Calculated properties

We ran HSE06 (partly with r2SCAN force constants) + T-matrix and Boltzmann transport on a S-on-O substitution in MgO [Fm-3m, no. 225] (neutral, 1e20 defects/cm³) (remark: the same calculation in r2SCAN missed its lab check) and found that its average rate of phonon scattering by defects at 2 THz from bond-stiffness changes alone is 0.11 ns⁻¹, its average rate of phonon scattering by defects at 3 THz from bond-stiffness changes alone is 0.79 ns⁻¹, its average rate of phonon scattering by defects at 4 THz from bond-stiffness changes alone is 3.6 ns⁻¹, its average rate of phonon scattering by defects at 6 THz from bond-stiffness changes alone is 49 ns⁻¹, its average rate of phonon scattering by defects at 8 THz from bond-stiffness changes alone is 210 ns⁻¹ and its average rate of phonon scattering by defects at 12 THz from bond-stiffness changes alone is 190 ns⁻¹. We ran PBEsol (partly with r2SCAN force constants) + T-matrix and Boltzmann transport on Ru on Si's site in 3C-SiC [F-43m] (neutral, 1e20 defects/cm³) (remark: the same calculation in r2SCAN missed its lab check; from a small supercell, whose images affect the defect strongly) and found that its average rate of phonon scattering by defects at 2 THz from bond-stiffness changes alone is 0.043 ns⁻¹, its average rate of phonon scattering by defects at 3 THz from bond-stiffness changes alone is 0.26 ns⁻¹, its average rate of phonon scattering by defects at 4 THz from bond-stiffness changes alone is 1.1 ns⁻¹, its average rate of phonon scattering by defects at 6 THz from bond-stiffness changes alone is 35 ns⁻¹, its average rate of phonon scattering by defects at 8 THz from bond-stiffness changes alone is 110 ns⁻¹ and its average rate of phonon scattering by defects at 12 THz from bond-stiffness changes alone is 58 ns⁻¹. We ran r2SCAN + T-matrix and Boltzmann transport on the Ta interstitial in wurtzite AlN (charge +5, no free-carrier scattering, 1e20 defects/cm³) (remark: this method missed its lab check on dopants that give free carriers; the defect's scattering is probably a little low) and found that its average rate of phonon scattering by defects at 2 THz from bond-stiffness changes alone is 0.86 ns⁻¹, its average rate of phonon scattering by defects at 3 THz from bond-stiffness changes alone is 7.2 ns⁻¹, its average rate of phonon scattering by defects at 4 THz from bond-stiffness changes alone is 63 ns⁻¹, its average rate of phonon scattering by defects at 6 THz from bond-stiffness changes alone is 160 ns⁻¹, its average rate of phonon scattering by defects at 8 THz from bond-stiffness changes alone is 270 ns⁻¹ and its average rate of phonon scattering by defects at 12 THz from bond-stiffness changes alone is 410 ns⁻¹. When a N-on-O substitution in corundum (Al2O3) (neutral, 1 unpaired electron, 1e20 defects/cm³) is calculated with r2SCAN + T-matrix and Boltzmann transport (remark: this method missed its lab check; leaves out scattering by the defect's spin or reorientation), the average rate of phonon scattering by defects at 2 THz from bond-stiffness changes alone is 0.034 ns⁻¹, the average rate of phonon scattering by defects at 3 THz from bond-stiffness changes alone is 0.20 ns⁻¹, the average rate of phonon scattering by defects at 4 THz from bond-stiffness changes alone is 0.75 ns⁻¹, the average rate of phonon scattering by defects at 6 THz from bond-stiffness changes alone is 6.3 ns⁻¹, the average rate of phonon scattering by defects at 8 THz from bond-stiffness changes alone is 23 ns⁻¹ and the average rate of phonon scattering by defects at 12 THz from bond-stiffness changes alone is 52 ns⁻¹. When Cd on In's site in zinc-blende InP [F-43m] (charge -1, no free-carrier scattering, 1e20 defects/cm³) is calculated with r2SCAN + T-matrix and Boltzmann transport (remark: this method missed its lab check on dopants that give free carriers; the defect's scattering is probably a little low), the average rate of phonon scattering by defects at 0.5 THz from bond-stiffness changes alone is 0.0074 ns⁻¹, the average rate of phonon scattering by defects at 1 THz from bond-stiffness changes alone is 0.20 ns⁻¹, the average rate of phonon scattering by defects at 1.5 THz from bond-stiffness changes alone is 5.1 ns⁻¹, the average rate of phonon scattering by defects at 2 THz from bond-stiffness changes alone is 25 ns⁻¹ and the average rate of phonon scattering by defects at 3 THz from bond-stiffness changes alone is 23 ns⁻¹. We ran r2SCAN + T-matrix and Boltzmann transport on Ni at a substitutional site in C [Fd-3m, no. 227] (charge -1, 3 unpaired electrons, no free-carrier scattering, 1e20 defects/cm³) (remark: this method missed its lab check on dopants that give free carriers; leaves out scattering by the defect's spin or reorientation) and found that its average rate of phonon scattering by defects at 4 THz from bond-stiffness changes alone is 0.15 ns⁻¹, its average rate of phonon scattering by defects at 6 THz from bond-stiffness changes alone is 0.79 ns⁻¹, its average rate of phonon scattering by defects at 8 THz from bond-stiffness changes alone is 2.8 ns⁻¹, its average rate of phonon scattering by defects at 12 THz from bond-stiffness changes alone is 31 ns⁻¹, its average rate of phonon scattering by defects at 16 THz from bond-stiffness changes alone is 180 ns⁻¹ and its average rate of phonon scattering by defects at 24 THz from bond-stiffness changes alone is 92 ns⁻¹. We ran HSE06 (partly with r2SCAN force constants) + T-matrix and Boltzmann transport on a Sb-on-Ga substitution in β-Ga2O3 (octahedral Ga site, neutral, 1e20 defects/cm³) (remark: the same calculation in r2SCAN missed its lab check) and found that its average rate of phonon scattering by defects at 1.5 THz from bond-stiffness changes alone is 4.6 ns⁻¹, its average rate of phonon scattering by defects at 2 THz from bond-stiffness changes alone is 80 ns⁻¹, its average rate of phonon scattering by defects at 3 THz from bond-stiffness changes alone is 52 ns⁻¹, its average rate of phonon scattering by defects at 4 THz from bond-stiffness changes alone is 81 ns⁻¹ and its average rate of phonon scattering by defects at 6 THz from bond-stiffness changes alone is 64 ns⁻¹. When a Fe-on-Zn substitution in ZnInGaO4 [R3m, no. 160] (ordered model, charge +2, 4 unpaired electrons, no free-carrier scattering, 1e20 defects/cm³) is calculated with HSE06 (partly with r2SCAN force constants) + T-matrix and Boltzmann transport (remark: the same calculation in r2SCAN missed its lab check on dopants that give free carriers; the defect's scattering is probably a little low; leaves out scattering by the defect's spin or reorientation; the real, disordered material conducts heat much less well), the average rate of phonon scattering by defects at 0.5 THz from bond-stiffness changes alone is 0.033 ns⁻¹, the average rate of phonon scattering by defects at 1 THz from bond-stiffness changes alone is 0.48 ns⁻¹, the average rate of phonon scattering by defects at 1.5 THz from bond-stiffness changes alone is 2.8 ns⁻¹, the average rate of phonon scattering by defects at 2 THz from bond-stiffness changes alone is 17 ns⁻¹, the average rate of phonon scattering by defects at 3 THz from bond-stiffness changes alone is 61 ns⁻¹ and the average rate of phonon scattering by defects at 4 THz from bond-stiffness changes alone is 63 ns⁻¹. When a N-on-O substitution in bixbyite In2O3 (neutral, 1 unpaired electron, 1e20 defects/cm³) is calculated with PBEsol (partly with r2SCAN force constants) + T-matrix and Boltzmann transport (remark: the same calculation in r2SCAN missed its lab check; leaves out scattering by the defect's spin or reorientation), the average rate of phonon scattering by defects at 0.5 THz from bond-stiffness changes alone is 0.025 ns⁻¹, the average rate of phonon scattering by defects at 1 THz from bond-stiffness changes alone is 0.43 ns⁻¹, the average rate of phonon scattering by defects at 1.5 THz from bond-stiffness changes alone is 2.5 ns⁻¹, the average rate of phonon scattering by defects at 2 THz from bond-stiffness changes alone is 9.7 ns⁻¹, the average rate of phonon scattering by defects at 3 THz from bond-stiffness changes alone is 20 ns⁻¹ and the average rate of phonon scattering by defects at 4 THz from bond-stiffness changes alone is 17 ns⁻¹. We ran r2SCAN + T-matrix and Boltzmann transport on a Sn-on-Ga substitution in wurtzite GaN [P6_3mc, no. 186] (charge +1, no free-carrier scattering, 1e20 defects/cm³) (remark: this method missed its lab check on dopants that give free carriers; the defect's scattering is probably a little low) and found that its average rate of phonon scattering by defects at 1 THz from bond-stiffness changes alone is 0.0052 ns⁻¹, its average rate of phonon scattering by defects at 1.5 THz from bond-stiffness changes alone is 0.033 ns⁻¹, its average rate of phonon scattering by defects at 2 THz from bond-stiffness changes alone is 0.12 ns⁻¹, its average rate of phonon scattering by defects at 3 THz from bond-stiffness changes alone is 0.84 ns⁻¹, its average rate of phonon scattering by defects at 4 THz from bond-stiffness changes alone is 7.2 ns⁻¹ and its average rate of phonon scattering by defects at 6 THz from bond-stiffness changes alone is 9.8 ns⁻¹. We ran PBEsol (partly with r2SCAN force constants) + T-matrix and Boltzmann transport on the Mg interstitial in zinc-blende GaP [F-43m, no. 216] (charge +2, no free-carrier scattering, 1e20 defects/cm³) (remark: the same calculation in r2SCAN missed its lab check on dopants that give free carriers; the defect's scattering is probably a little low) and found that its average rate of phonon scattering by defects at 0.5 THz from bond-stiffness changes alone is 0.0032 ns⁻¹, its average rate of phonon scattering by defects at 1 THz from bond-stiffness changes alone is 0.071 ns⁻¹, its average rate of phonon scattering by defects at 1.5 THz from bond-stiffness changes alone is 0.63 ns⁻¹, its average rate of phonon scattering by defects at 2 THz from bond-stiffness changes alone is 5.4 ns⁻¹ and its average rate of phonon scattering by defects at 3 THz from bond-stiffness changes alone is 72 ns⁻¹. When a La-on-B substitution in cubic BN (neutral, 1e20 defects/cm³) is calculated with HSE06 (partly with r2SCAN force constants) + T-matrix and Boltzmann transport (remark: the same calculation in r2SCAN missed its lab check; from a small supercell, whose images affect the defect strongly), the average rate of phonon scattering by defects at 3 THz from bond-stiffness changes alone is 0.73 ns⁻¹, the average rate of phonon scattering by defects at 4 THz from bond-stiffness changes alone is 2.5 ns⁻¹, the average rate of phonon scattering by defects at 6 THz from bond-stiffness changes alone is 17 ns⁻¹, the average rate of phonon scattering by defects at 8 THz from bond-stiffness changes alone is 84 ns⁻¹, the average rate of phonon scattering by defects at 12 THz from bond-stiffness changes alone is 290 ns⁻¹ and the average rate of phonon scattering by defects at 16 THz from bond-stiffness changes alone is 170 ns⁻¹.